## hexagonal TaNbVN$_3$ (space group P$\bar{6}$)
GGA-PBE results
remark: doubtful: the k-mesh, or the interpolation on it, may be too coarse
density of states within about 0.2 eV of the Fermi level: 0.221 states/eV per atom

## tetragonal InBi (indium monobismuthide) (space group P4/nmm), [001] axis strained uniaxially by +1.2%
PBE+D3(BJ) results
lowest optical phonon at the zone centre (negative if imaginary): 51.09 cm⁻¹

## monoclinic SnSi$_5$C$_6$ (space group C2), 5 GPa
GFN1-xTB (tight binding) results
hole mass (harmonic mean over directions): 0.798 m_e

## L12 Pd$_3$Au
GGA-PBEsol results
lowest optical phonon at the zone centre (negative if imaginary): 129.1 cm⁻¹

## orthorhombic TaNbO$_5$ (space group Pmc2$_1$), biaxial ε$_∥$ = +1.2%, (010) plane
GGA-PBEsol results
remark: doubtful
lattice constant b: 5.693 Å

## monoclinic Sn$_4$SeTe$_3$ (space group C2/m)
PET-OMAD-S (machine-learned potential) results
energy of formation: -0.3 eV per atom

## As2S3, sheet, on the lattice of As2Se3
HSE06@PBE results
ionization potential: 6.1 eV

## Mo$_3$S$_4$Se$_2$, two-dimensional (2D) nanosheet, isotropic in-plane strain of -0.5%
Stillinger-Weber (force field) results
remark: without LO-TO splitting
top optical phonon: 496 cm⁻¹

## monoclinic AlIn$_2$Ga$_3$N$_6$ (space group Cm)
PET-OMAD-S (machine-learned potential) results
volume: 13 Å³ per atom

## cubic Ca$_3$BiCl$_3$ (space group Pm$\bar{3}$m)
PET-OMat-S+D3(BJ) (machine-learned potential) results
volume: 30 Å³ per atom

## trigonal B$_2$NP (space group P$\bar{3}$m1)
PET-OMat-S (machine-learned potential) results
energy of formation: 1.1 eV per atom

## KBiO2 (space group R-3m), on the lattice of RbBiO2
MACE-MPA-0 (machine-learned potential) results
shear modulus (Hill average): 30.44 GPa
Young's modulus (Hill average): 76.13 GPa
elastic constant C11: 112.0 GPa
elastic constant C12: 33.48 GPa
elastic constant C13: 20.10 GPa
elastic constant C33: 91.18 GPa

## orthorhombic Cs$_2$Pb$_2$H$_3$Br$_3$ (space group Pmm2)
revPBE results
remark: doubtful
hole mass (harmonic mean over directions): 0.280 m_e

## orthorhombic Ti$_2$NbVSi$_4$ (space group Pmmm)
rSCAN results
density of states within about 0.2 eV of the Fermi level: 0.532 states/eV per atom

## monoclinic TaW$_4$ (space group C2/m), biaxial ε$_∥$ = +1.2%, (001) plane
GGA-PBEsol results
density of states within about 0.2 eV of the Fermi level: 0.379 states/eV per atom
energy relative to the unstrained cell: 6.978 meV/atom
mean in-plane stress, positive in tension: 5.759 GPa

## trigonal Bi$_2$SbTe$_3$ (space group P$\bar{3}$m1), biaxial ε$_∥$ = -2.4%, (0001) plane
GGA-PBEsol results
remark: doubtful
density of states within about 0.2 eV of the Fermi level: 0.655 states/eV per atom

## Na2LiScCl6 (space group Fm-3m)
PET-OMat-S (machine-learned potential) results
volume: 25 Å³ per atom

## tetragonal RbAgO (space group P4/nmm), in the RbKO lattice
GGA-PBEsol results
lowest optical phonon at the zone centre (negative if imaginary): -66.22 cm⁻¹

## monoclinic Sr$_3$Si$_2$As$_4$ (space group C2/c)
r²SCAN results
computed band gap: 1.2 eV

## tetragonal Zr$_2$SbN$_2$ (space group I4/mmm), 2 GPa
WC results
computed band gap: 0.0 eV

## cubic Cd$_3$HgTe$_4$ (space group P$\bar{4}$3m), 8 GPa
GGA-PBEsol results
lattice constant a: 6.213 Å
density: 7.259 g/cm³
mean distance to the nearest neighbour: 2.688 Å
shortest distance from Hg to its first shell of neighbours: 2.704 Å
longest distance from Hg to its first shell of neighbours: 2.704 Å
change in volume: -12.75 %

## tetragonal RuNiAl$_2$ (space group P4/mmm), [001] axis strained uniaxially by +1.6%
PET-OMat-S (machine-learned potential) results
lowest optical phonon at the zone centre (negative if imaginary): 159.6 cm⁻¹

## rhombohedral BiAlO$_3$ (space group R3m)
revPBE results
mean electron mass: 0.31 electron masses

## NiAuCu2In2 (space group P3m1)
GGA-PBE results
computed band gap: 0.0 eV